First-principles data

HSE06 ΔSCF on r2SCAN+rVV10 geometries run on am-InGaZnO4 with a surface OH concentration of 6.9 per nm², surface Ga atom (bonded to 4 O; 4.7 Å below the adsorbate-free surface's top heavy atom) beside intact adsorbed TaCl5, adsorbed at an areal density of 0.86/nm² (remark: its lab check passed, but had no case like this; one small patch, and a learned potential made the glass; the surface is metastable, as it has a lower form; its calibration, in a metal, may not carry over; at best metastable, as a reacted form is lower; a bond of the surface opens) finished: Ga 2p3/2 BE (vs. E_vac of the adsorbate-free surface, one-point calibration to experiment) = 1121.71 eV